Calculations on wurtz-stannite Cu2HgSiSe4(010) deposited on rhombohedral Ba2NF(0001) with r²SCAN+rVV10 yield a work of separation (WoS) of 0.633 J m-2, a closest atomic contact across the interface of 2.12 Å and an interface dipole potential of 1.55 eV.

With r²SCAN+rVV10 with HSE06 band edges, we obtain for a film of orthorhombic BaTiO3(010) on monoclinic LaTaO4(100) a valence band offset (BaTiO3 relative to LaTaO4) of 0.216 eV and a conduction band offset (BaTiO3 relative to LaTaO4) of -1.27 eV.

Calculations on hexagonal Mg(0001) deposited on cubic ZrRu(111) with r²SCAN+rVV10 yield a work of separation (WoS) of 3.22 J m-2, a closest atomic contact across the interface of 2.62 Å and a CPD of -0.234 eV.

With r²SCAN+rVV10, we obtain for lithium niobate-type LiTaO3(10−10) with a Cu3Au(111) overlayer (remark: this method failed a lab check: a work of adhesion's change between two substrates) an interfacial cleavage energy of 0.830 J m-2, a Wad (capped at 2γ_metal) of 0.832 J m-2 and a Young–Dupré contact angle of 119 degrees.

Calculations on Pnma Ni2Si(100) on I41/a SrWO4(112) with r²SCAN+rVV10 with HSE06 band edges (remark: this method failed a lab check: a barrier's change between two metals on one substrate) yield an electron injection barrier of 1.27 eV and a hole injection barrier of 4.67 eV.

With DFT-HSE06, we obtain for monoclinic InGa2N3 [Cm] a computed band gap Eg of 1.92 eV.

With DFT-r2SCAN, we obtain for the (103) tetragonal SrAu2Al2 surface [I4/mmm] a work function φ of 3.63 eV.

With r²SCAN+rVV10, we obtain for R-3c AlF3(10-14) on P-31m Li2ZrF6(10-10), fit 2 a work of separation (WoS) of 0.994 J m-2, a closest atomic contact across the interface of 1.76 Å and an interface dipole potential of 3.33 eV.

With r²SCAN+rVV10, we obtain for orthorhombic MoP2(021) deposited on rhombohedral Sb2TeSe2(0001) (remark: this method failed a lab check: work of separation) a work of separation (WoS) of 0.913 J m-2.

With r²SCAN+rVV10 with HSE06 band edges, we obtain for a film of cubic MgS(100) on L-Mg2NF(001) a valence band offset (MgS relative to Mg2NF) of -0.155 eV and a conduction band offset (MgS relative to Mg2NF) of 0.00658 eV.

With r²SCAN+rVV10, we obtain for a vertical SnSb2Te4/In2Se3-oct heterostructure of monolayers (remark: unreliable, as it has next to no gap) an E_bind of 14.3 meV/Å², a separation between the two sheets of 3.52 Å and an interface dipole energy of -0.235 eV.

Calculations on hexagonal Ta4AlC3(0001) deposited on β-Lu2Si2O7(110) with r²SCAN+rVV10 yield a closest atomic contact across the interface of 2.16 Å and an interface dipole potential of 1.78 eV.